DFT results

compound & symmetry & functional & result & experiment \\
\hline
SnPbS$_{2}$ & R3m & r2SCAN+rVV10 & V/N 25.3 Å^3/atom & - \\
CsBiS$_{2}$O$_{8}$ & P321 & r2SCAN+rVV10 & net spin moment 0.00 Bohr magnetons per atom & - \\
CuCsC$_{4}$O$_{4}$ & Cm & r²SCAN & formation energy from the elements -0.76 eV per atom & - \\
Mg$_{2}$BaS$_{3}$ & Cc & r²SCAN & net spin moment 0.00 Bohr magnetons per atom & - \\
KTaB2O6 & Pmn21 & r2SCAN+rVV10 & V/N 13.2 Å^3/atom & - \\
vanadia & Cmcm & r²SCAN & mass density 2.92 g/cm3; energy above the lowest-energy combination of other phases 59 meV atom⁻¹; crystal binding energy relative to isolated atoms 5.78 eV per atom & V2O5 (Pmmn): density 3.36 g/cm³ (293 K), cohesive energy 5.6292 eV per atom (0 K) \\
TcCoAlSi & F-43m & GGA-PBEsol & formation energy from the elements -0.52 eV per atom & - \\
GaZnLi & P$\bar{3}$m1 & r²SCAN & net spin moment 0.00 Bohr magnetons per atom & - \\
CuZn2GaS4 & I-42m & DD-r2SCANH with spin-orbit coupling & offset of the lowest direct gap above the band gap computed with DD-r²SCANH 0.00 eV & - \\
CsLiMoO4 & Cm & r2SCAN+rVV10 & net spin moment 0.00 Bohr magnetons per atom & - \\
AlY$_{3}$N & Pm$\bar{3}$m & r²SCAN & V/N 21.7 Å^3/atom & - \\
Ba2Pt & P-3m1 & GGA-PBEsol & formation energy from the elements -0.60 eV per atom & - \\